First-principles data

1. FeSbO4 [P21/c]: r2SCAN+U magnetization M 0.00 μ_B/atom